Formula; Symmetry; Case; Functional; Remark; Defect formation energy [eV]
hexagonal La3Si3Sb; P-6m2, #187; Si_Sb^{0} defect, 28-atom cell, from the pure elements; PET-OMat-S (machine-learned potential); -; -0.06
rhombohedral In5AlN6; R3, #146; Va_N^{0} defect (site 4 of 4), 24-atom cell, from the pure elements; DFT-PBEsol; -; 1.47
trigonal Ge5Si7; P3m1, #156; Va_Ge^{0} defect (site 4 of 5), 36-atom cell, Si-rich; DFT-PBE; doubtful: it includes the strain energy of another functional's geometry; 3.14
TaW2Si6; C2/m; neutral Si vacancy (next to 5 Si and 5 W), 27-atom cell, from the pure elements; DFT-r2SCAN; -; 2.80
cobalt(II) aluminate spinel; -; Al_Co^{0} defect, 28-atom cell, from the pure elements; DFT (LDA); -; -4.60
cubic TiNbCo4; F-43m, #216; Va_Co^{0} defect, 24-atom cell, from the pure elements; PET-OMat-S (machine-learned potential); -; 1.84
trigonal MoReS3Te; P3m1, #156; Re_i^{0} defect, 24-atom cell, from the pure elements; PBE+D3(BJ); -; 2.92
tetragonal copper zinc tin sulphide (Cu2ZnSnS4); I-4, #82; Va_Sn^{0} defect, 32-atom cell, from the pure elements; MACE-MPA-0 (machine-learned potential); -; 2.96
rhombohedral Mg2GeSiO6; R3, #146; Si_Mg^{0} defect (site 2 of 2), 40-atom cell, from the pure elements; revPBE+D3(BJ); doubtful: it includes the strain energy of another functional's geometry; 6.10
SnSi3Ge4; R3m; neutral Ge vacancy (site 1 of 4), 32-atom cell, from the pure elements; DFT-PBE; doubtful: it includes the strain energy of another functional's geometry; 2.10
orthorhombic HfSn2SiO8; Cmm2, #35; Va_O^{0} defect (site 4 of 4), 24-atom cell, from the pure elements; DFT-PBE; -; 3.50
Ti2TaNbRu4; R-3m; neutral Ru-on-Ta antisite, 32-atom cell, from the pure elements; r²SCAN+rVV10; doubtful: it includes the strain energy of another functional's geometry; 1.17
Ba2YInTe5; P21; neutral Ba vacancy (site 2 of 2), 36-atom cell, from the pure elements; DFT-PBE; -; 5.46
Ti6AlSiC4; P-6m2; neutral Al vacancy, 48-atom cell, from the pure elements; DFT-PBEsol; -; 3.06
cubic Si7C; P-43m, #215; H_i^{0} defect, 32-atom cell, Si-rich; PBE+D2; doubtful: it includes the strain energy of another functional's geometry; 0.29
orthorhombic Ca3GeO; Imma, #74; Va_O^{0} defect, 30-atom cell, from the pure elements; r²SCAN+D3(BJ)-ATM; doubtful: it includes the strain energy of another functional's geometry; 7.37
beta-gallium monosulfide; P6_3/mmc, #194; Ga_S^{0} defect, 32-atom cell, S-rich; DFT (LDA); doubtful: it includes the strain energy of another functional's geometry; 5.35
hexagonal W2MoN3; P-6m2, #187; Va_W^{0} defect, under +2% of biaxial strain in the (0001) plane, 24-atom cell, from the pure elements; DFT (LDA); doubtful: it includes the strain energy of another functional's geometry; -0.73
CuAu-ordered In0.5Ga0.5Sb; -; Ga_In^{0} defect, 32-atom cell, from the pure elements; DFT (LDA); doubtful: it includes the strain energy of another functional's geometry; 0.15
Mg6As2BiSb; C2; neutral As vacancy (site 1 of 2), 30-atom cell, from the pure elements; DFT-r2SCAN; doubtful: it includes the strain energy of another functional's geometry; 3.80
orthorhombic GeSi11; Pmm2, #25; Va_Si^{0} defect (site 5 of 7), 24-atom cell, Ge-rich; DFT-r2SCAN; -; 3.61
tetragonal ordered Hf0.5Zr0.5O2; P-4m2, #115; Va_Hf^{0} defect, 24-atom cell, from the pure elements; DFT-PBEsol; doubtful: it includes the strain energy of another functional's geometry; 16.66
tetragonal ordered AlAs0.25Sb0.75; I-42m, #121; Sb_Al^{0} defect, 32-atom cell, from the pure elements; PET-OMat-S (machine-learned potential); -; 1.57
hexagonal dihafnium sulfide (Hf2S); P6_3/mmc, #194; Va_S^{0} defect, 24-atom cell, Hf-rich; PET-OMAD-S (machine-learned potential); -; 0.96